{"compound": "H interstitial in amorphous In-Ga-Zn-O (In:Ga:Zn = 5:1:3)", "system": "168-atom sample no. 4, Fermi level at the conduction band minimum, against ½H2", "method": "HISS", "remark": "a learned potential made the glass; not checked against measurements", "formation energy E^f[X^q] of the lowest-energy site, q = +1 [eV]": -0.99, "minimum formation energy across sites in the -1 charge state, excluding non-hydride configurations at -1 [eV]": 0.60}
{"compound": "amorphous mixed oxide of indium, gallium and zinc in the atomic proportions 1:3:2", "system": "O atom (bonded to 1 In, 2 Ga and 1 Zn; 3.34 Å from the defect) at an O vacancy holding two H (charge +2; as one H on metal and a hydroxyl; the missing O was bonded to 1 Ga and 3 Zn; nearest metals Ga at 1.7 Å, Zn at 2.1 Å, Zn at 2.2 Å, Zn at 2.7 Å and Ga at 3.0 Å)", "method": "r²SCAN", "remark": "not checked against measurements; a learned potential made the glass; includes a lasting rearrangement of the glass; without the cell's charged background, about 0.2 eV higher per unit of positive charge; with the core hole its sign may differ", "O 1s binding energy shift in the initial-state approximation, relative to the O mean in the pristine film [eV]": 0.51, "ΔE_B(O 1s, initial state) with respect to the same site in the defect-free cell [eV]": 0.12}
{"compound": "HF adsorbed on β-Si₃N₄(0001) bearing 6.0 Si–H bonds and 6.0 NH groups per nm²", "system": "coverage 0.67 per nm², intact", "method": "ωB97M-V//r2SCAN+rVV10", "remark": "not checked against measurements", "adsorption energy (negative if bound) [eV]": -0.42}
{"compound": "unsupported (001) nanosheet comprising 6 cationic layers of t-ZrO₂ (P42/nmc)", "system": "indexed on a 3.6 × 3.6 × 5.2 Å cell, at -3% biaxial strain, bare", "method": "r2SCAN+rVV10", "remark": "not checked against measurements", "xx component of the bulk stress tensor at equal strain (x along the 4.93 Å in-plane cell vector, positive for tension) [GPa]": -19.19, "normal stress in the film plane at 90° to the 4.93 Å cell edge for bulk material under identical strain (compression negative) [GPa]": -19.19, "in-plane shear stress along the 4.93 Å cell axis (absolute value, bulk reference at the same strain) [GPa]": 0.05, "tensile surface stress along the 4.93 Å in-plane lattice vector (compression negative) [N/m]": 3.70, "surface stress perpendicular to the 4.93 Å cell edge (tensile positive) [N/m]": 3.71, "magnitude of the surface stress f_xy (x along the 4.93 Å cell edge) [N/m]": 5.64}
{"compound": "AlWB MAB phase", "system": "(100) top surface, current along [001], single crystal with fully diffuse surfaces", "method": "r2SCAN + a Boltzmann size-effect model", "remark": "not checked against measurements; its bulk resistivity comes from a calculation that missed its lab check", "295 K resistivity of a 5 nm-thick film [μΩ-cm]": 49.2, "295 K resistivity of a 10 nm-thick film [μΩ-cm]": 36.9, "295 K resistivity of a 20 nm-thick film [μΩ-cm]": 29.3}
{"compound": "amorphous In-Ga-Zn oxide (In:Ga:Zn = 1:1:4)", "system": "O atom (neighbours Zn at 1.93 Å (which has 4 O), Zn at 1.97 Å (4 O), In at 2.04 Å (5 O); 2.77 Å from the defect) at interstitial H (charge -1; as H on metal; nearest metals Zn at 1.6 Å, Zn at 2.0 Å, Zn at 2.5 Å, Zn at 2.7 Å and Zn at 3.1 Å)", "method": "r²SCAN", "remark": "such values missed their lab check; a learned potential made the glass; usually not the lowest form at this charge; the sign means little, as η is near 1", "¹⁷O C_Q [MHz]": 4.32, "EFG tensor asymmetry": 0.94}
{"compound": "Al₃La₂Ge₄", "space_group": "Cmce, No. 64", "system": "r2SCAN structure, axes a < c < b", "method": "LAK + Boltzmann transport with a constant mean free path", "remark": "not checked against measurements", "Δρ_⊥/ρ_0 (orbital, averaged over three axes, Bλ = 100 T·nm) [%]": 2.8, "Δρ_⊥/ρ_0 (orbital, averaged over three axes, Bλ = 1000 T·nm) [%]": 58, "orbital Δρ_∥/ρ_0 averaged over three axes at Bℓ = 100 T·nm [%]": 1.4, "orbital Δρ_∥/ρ_0 averaged over three axes at Bℓ = 1000 T·nm [%]": 22}
{"compound": "Ge-substituted wurtzite Al₀.₆₇Sc₀.₃₃N (cation-site fraction 18.8%) with compensating cation vacancies (cation-site fraction 6.25%)", "system": "stress-free, one quasi-random Al20Sc16Ge9N48 cell", "method": "r2SCAN+rVV10", "cell volume per cation [Å³]": 23.21, "c/a axial ratio": 1.497, "mean wurtzite u value": 0.4061}
{"compound": "wurtzite AlN", "space_group": "P63mc", "system": "vacancy of N, charge +2, spin 1/2, about C3v symmetry, nucleus: N with 4 Al at 1.83 to 1.92 Å, 1.83 Å from the atom with the most spin, mean of 6 alike", "method": "HSE06", "nitrogen-14 hyperfine interaction tensor eigenvalue closest to zero [MHz]": 2.46, "principal component of A(¹⁴N) with the second-largest magnitude [MHz]": 2.48, "largest-magnitude principal value of the ¹⁴N hyperfine tensor [MHz]": 5.46, "part of the ¹⁴N hyperfine constant a_iso due to core-electron spin polarization [MHz]": -0.84}
{"compound": "hydroxylated monoclinic HfO2(-111), with 2.3 terminal OH and 2.3 bridging OH per nm²", "system": "surface Hf atom (bonded to 6 O and H; 1.7 Å below the adsorbate-free surface's top heavy atom) beside reacted Ta(NMe2)5 (turned into C10H31N5Ta (with H from the slab, on Hf and O)), coverage 0.76 per nm²", "method": "r2SCAN on r2SCAN+rVV10 geometries", "remark": "other products may be lower", "ground-state QTAIM charge of Hf [e]": 2.64}
{"compound": "amorphous In-Ga-Zn oxide (In:Ga:Zn = 2:1:1)", "system": "O atom (bonded to 1 In, 1 Ga and 1 Zn at 1.83 to 2.08 Å) (the lower in coupling of 2 such), defect-free, quenched sample 5", "method": "LAK on r2SCAN geometries", "remark": "such values missed their lab check; a learned potential made the glass", "¹⁷O C_Q [MHz]": 4.94}
{"compound": "amorphous In-Ga oxide (In:Ga = 1:1)", "system": "O atom (bonded to 1 In and 3 Ga; 3.73 Å from the defect) at interstitial H (charge -1; as a hydroxyl; nearest metals Ga at 2.4 Å, Ga at 2.5 Å, Ga at 2.5 Å, Ga at 2.8 Å and In at 2.9 Å)", "method": "HSE06 on r2SCAN geometries", "remark": "such values missed their lab check; a learned potential made the glass; it may ionize in a larger cell; metals trap two of the electrons, and in HSE06 such forms are almost never as stable as charge +1; includes a lasting rearrangement of the glass; the sign means little, as η is near 1", "¹⁷O C_Q [MHz]": 2.82}